compound, space group, method, result
O₈P₂SbTl, "P3̄, #147", DFT (r2SCAN), maximum phonon frequency ω_max at the Gamma point (no NAC) 1267 cm⁻¹; frequency of the most intense Raman mode in the 700–1400 cm⁻¹ range 1267 cm⁻¹; Raman efficiency of the most intense line between 700 and 1400 cm⁻¹ 177.8 10⁻⁹ per cm and steradian; total Raman scattering efficiency in the 700–1400 cm⁻¹ range (excluding LO modes) 212.5 10⁻⁹ per cm and steradian; integrated intensity of the strongest Raman peak between 700 and 1400 cm⁻¹ relative to the whole spectrum 25 %
BeHf₂Si, "P2₁/m, #11", DFT (r2SCAN), "maximum phonon frequency ω_max at the Gamma point (no NAC) 608 cm⁻¹; lowest optic-mode frequency ω_opt,min 105 cm⁻¹; phonon ω_rms 325 cm⁻¹"